{"compound": "LiO6SbSnZn", "space_group": "Pnn2", "method": "r2SCAN", "electronic dielectric permittivity εel (r2SCAN meta-GGA)": 3.85}
{"compound": "B2CsO5TlZn", "space_group": "P2_1/c", "method": "r2SCAN", "particle elongation (Gibbs–Wulff construction)": 3.29, "ECS flatness": 1.09, "Wulff area fraction of the main facet family [%]": 68, "⟨γ⟩_Wulff [J/m2]": 0.20, "formation energy of a 5 nm nanoparticle [eV per atom]": -2.024, "Wadell sphericity of the Wulff polyhedron": 0.75}
{"compound": "KNi2Si2", "space_group": "I4/mmm", "method": "r2SCAN", "net spin moment [μ_B/atom]": 0.00}
{"compound": "Nb3Rh11Cu4", "space_group": "Cmmm", "method": "r2SCAN", "mean atomic volume [Å³ per atom]": 13.8}
{"compound": "Cu7Ge2", "space_group": "C2/m", "system": "(310) surface", "method": "the study of adsorption in HSE06+D4 (starting from r2SCAN's structures)", "H* adsorption energy ΔE_ads (hybrid DFT, HSE06+D4) [eV]": -0.42, "S* adsorption energy ΔE_ads (hybrid DFT, HSE06+D4) [eV]": -1.19, "E_ads(H) − E_ads(S) (HSE06+D4) [eV]": 0.77}
{"compound": "As2O9Zr2", "space_group": "Cmcm", "method": "DD-r2SCANH with spin-orbit coupling", "minimum direct energy gap less the fundamental gap with the dielectric-dependent hybrid DD-r²SCANH [eV]": 0.07}
{"compound": "NbRh", "space_group": "P4/mmm", "method": "r2SCAN", "transport spin polarisation Pt (negative for minority spin) [%]": 0.00, "smallest unscreened plasma frequency for any polarisation direction [eV]": 7.62, "maximum plasma frequency over all directions [eV]": 7.81, "product of bulk resistivity and electron mean free path [10⁻¹⁶ Ω m²]": 5.8, "best-axis resistivity scaling figure of merit ρ0 × λ [10⁻¹⁶ Ω m²]": 5.7, "resistivity × electron MFP, worst axis [10⁻¹⁶ Ω m²]": 5.9}
{"compound": "AuTiW2 (0 0 1)", "space_group": "P4/nmm", "method": "PET-MAD, on structures that it relaxed and DFT didn't", "remark": "on (001), next to Au", "H2 dissociation final-state energy EFS (adjacent fragments, ML potential energies and geometries) [eV]": -0.13}
{"compound": "Be6Ge3N20Si7Zn4", "space_group": "P2_1", "method": "HSE06", "calculated min. direct gap [eV]": 5.30, "theoretical density [g/cm3]": 4.48, "energy relative to competing phases [meV per atom]": 33}
{"compound": "LaZnSi", "space_group": "P-6m2", "method": "r2SCAN", "shear modulus [GPa]": 63, "Young's modulus (Y) [GPa]": 149}
{"compound": "N7Ti6", "space_group": "P3", "system": "non-spin-polarized", "method": "r2SCAN", "enthalpy of formation [eV per atom]": -1.79}
{"compound": "Y4N2Te3", "space_group": "C2/m", "method": "r2SCAN", "B0 [GPa]": 48}
{"compound": "Ba2La3S4Zn", "space_group": "I4/mmm", "method": "r2SCAN", "mean atomic volume [Å³ per atom]": 29.3}
{"compound": "Al11BLa12O48Sc8", "space_group": "I-4", "method": "r2SCAN+U ΔSCF, scaled to measurement", "estimated E_abs (Ce³⁺, lowest 4f→5d) [eV]": 2.19}
{"compound": "C2H6ON2", "space_group": "P2_1/c", "method": "G0W0 from r2SCAN", "calculated Eg,dir − Eg (G0W0, no excitonic effects) [eV]": 0.10}
{"compound": "N7Sc5Ti4", "space_group": "Cm", "method": "r2SCAN", "calculated E_gap [eV]": 0.00}
{"compound": "ClGa3MgOS4", "space_group": "P-3m1", "method": "r2SCAN+rVV10", "theoretical density [g/cm3]": 3.60, "energy relative to competing phases [meV per atom]": 77, "E_coh [eV per atom]": 4.01}
{"compound": "N40Y15Zr22", "space_group": "R-3m", "method": "r2SCAN", "enthalpy of formation [eV per atom]": -1.89}
{"compound": "Zr2NS", "space_group": "P63/mmc", "method": "r2SCAN", "enthalpy of formation [eV per atom]": -1.83}
{"compound": "KLaS2 (10-14)", "space_group": "R-3m", "method": "r2SCAN+rVV10", "E_vac − E_VBM [eV]": 4.95}
{"compound": "InLiSb4Sn2", "space_group": "I-42m", "method": "r2SCAN+rVV10", "⟨γ⟩_Wulff [J/m2]": 0.59, "Wulff area fraction of the main facet family [%]": 34, "ECS flatness": 1, "particle elongation (Gibbs–Wulff construction)": 1.08, "Wadell sphericity of the Wulff polyhedron": 0.97, "formation energy of a 5 nm nanoparticle [eV per atom]": 0.016}
{"compound": "Ba3O7Te2", "space_group": "P2/c", "method": "r2SCAN", "enthalpy of formation [eV per atom]": -2.18}
{"compound": "Ga2Pt3Si4", "space_group": "I4/mmm", "method": "r2SCAN", "calculated E_gap [eV]": 0.00}
{"compound": "AsGeNi2O7Tl", "space_group": "P31c", "method": "r2SCAN+U+rVV10", "maximum atomic magnetic moment μ_max [Bohr magnetons]": 1.71, "μ_0M_s [T]": 0.00, "energy advantage of parallel spin alignment over the best alternative arrangement [meV per magnetic atom]": -6}
{"compound": "F4Sn", "space_group": "I4/mmm", "system": "Ta(Sn)", "method": "the study of a defect (r2SCAN+rVV10, against HSE06's band edges, with one trapped carrier's self-interaction removed)", "defect formation energy at mid-gap under the most favorable growth conditions [eV]": -0.76}
{"compound": "BeCa7Mn8O48Te8", "space_group": "P3", "method": "HSE06", "enthalpy of formation [eV per atom]": -1.77}
{"compound": "GaN4SbZn2", "space_group": "P-3m1", "method": "DD-r2SCANH with spin-orbit coupling", "minimum direct energy gap less the fundamental gap with the dielectric-dependent hybrid DD-r²SCANH [eV]": 0.07}
{"compound": "O5SrTlV", "space_group": "C2/c", "method": "r2SCAN", "enthalpy of formation [eV per atom]": -2.32}
{"compound": "BiPSn13Te13", "space_group": "R3", "method": "HSEsol", "theoretical density [g/cm3]": 6.64, "energy relative to competing phases [meV per atom]": 20}
{"compound": "BaO6Ta2", "space_group": "P6_3/mcm", "method": "r2SCAN", "electronic dielectric permittivity εel (r2SCAN meta-GGA)": 3.70}
{"compound": "Mn13Ge2I24", "space_group": "P-1", "method": "r2SCAN+U+rVV10", "shear modulus [GPa]": 9, "Young's modulus (Y) [GPa]": 23}
{"compound": "Hg4Ti6Ta4O25", "space_group": "P2", "method": "r2SCAN+U", "enthalpy of formation [eV per atom]": -2.72}